Calculated properties

Calculations on a Bi-for-Ga substitution in zinc blende GaAs (global-minimum configuration found for each charge state) with HSE06 hybrid DFT yield an isotropic elastic dipole in charge state +2 with the Fermi level at the VBM (positive for lattice expansion) of 9.4 eV.
Calculations on W on In's site in zinc-blende InP in F-43m (in its lowest form at each charge) with DD-r2SCAN yield an isotropic elastic dipole in charge state +1 with the Fermi level at the VBM (positive for lattice expansion) of -3.2 eV.
Calculations on a W-for-Cd substitution in zinc blende CdTe (global-minimum configuration found for each charge state) with r2SCAN meta-GGA (remark: not checked against measurements) yield an isotropic elastic dipole in charge state +2 with the Fermi level at the VBM (positive for lattice expansion) of 1.6 eV.
With HSE06 hybrid DFT, we obtain for Re on Si's site in zinc-blende SiGe in F-43m (an ordered alloy, in its lowest form at each charge) (remark: not checked against measurements) an isotropic elastic dipole in charge state -1 with the Fermi level at the VBM (positive for lattice expansion) of 1.5 eV.